DFT results

MoBr2⁻ formation by electron attachment to gas-phase MoClBr2 with loss of a neutral chlorine atom / ωB97M-V//ωB97X-D3(BJ) (remark: not checked against measurements) / thermochemical reaction threshold ΔE(0 K) 1.30 eV
gas-phase ion-pair formation e⁻ + Sb(OMe)2 → Sb(OMe)⁻ + OCH3⁺ (rearranged) + e⁻ / CCSD(T)//ωB97X-D3(BJ) (remark: not checked against measurements) / thermochemical reaction threshold ΔE(0 K) 8.89 eV
the gas-phase dissociative ionization e⁻ + Zr(NMe2)(OH)2 → Zr(OH)2⁺ + NMe2 + 2 e⁻ / ωB97M-V//ωB97X-D3(BJ) (remark: not checked against measurements) / thermochemical reaction threshold ΔE(0 K) 10.09 eV
gas-phase dissociative ionization e⁻ + TeMe(SMe) → Te(SMe) + CH3⁺ + 2 e⁻ / r²SCAN-D4//ωB97X-D3(BJ) (remark: not checked against measurements) / thermochemical reaction threshold ΔE(0 K) 12.04 eV
electron-attachment-induced CO loss from gas-phase Rh(CO)4 giving Rh(CO)3⁻ / r²SCAN-D4//ωB97X-D3(BJ) (remark: not checked against measurements) / thermochemical reaction threshold ΔE(0 K) -1.33 eV
gas-phase dissociative electron attachment e⁻ + BMe2(NHMe) → BMe(NHMe)⁻ + CH3 / CCSD(T)//ωB97X-D3(BJ) (remark: not checked against measurements) / thermochemical reaction threshold ΔE(0 K) 4.19 eV
the gas-phase dissociative electron attachment e⁻ + AsCl2(NCO) → AsCl(NCO) + Cl⁻ / CCSD(T)//ωB97X-D3(BJ) (remark: not checked against measurements) / thermochemical reaction threshold ΔE(0 K) -0.36 eV
gas-phase dissociative ionization e⁻ + InCl2(dmae) → InCl(dmae) + Cl⁺ + 2 e⁻, dmae: 2-dimethylaminoethoxo / r²SCAN-D4//ωB97X-D3(BJ) (remark: not checked against measurements) / thermochemical reaction threshold ΔE(0 K) 16.99 eV
gas-phase dissociative ionization e⁻ + SnMe2I2 → SnMeI2⁺ + CH3 + 2 e⁻ / r²SCAN-D4//ωB97X-D3(BJ) (remark: not checked against measurements) / thermochemical reaction threshold ΔE(0 K) 9.80 eV
gas-phase dissociative ionization e⁻ + InMe2(OCH2CF3) → InMe2 + OCH2CF3⁺ (rearranged) + 2 e⁻ / r²SCAN-D4//ωB97X-D3(BJ) (remark: not checked against measurements) / thermochemical reaction threshold ΔE(0 K) 11.45 eV
electron-impact cracking of NiHCl gas to NiH⁺ + Cl + 2e⁻ / PBE0-D3(BJ)//ωB97X-D3(BJ) (remark: not checked against measurements) / thermochemical reaction threshold ΔE(0 K) 11.97 eV
gas-phase dissociative electron attachment e⁻ + HfMe3 → HfMe2 + CH3⁻ / ωB97M-V//ωB97X-D3(BJ) (remark: not checked against measurements; the spin-orbit correction may lower a closed shell slightly too much) / thermochemical reaction threshold ΔE(0 K) 3.00 eV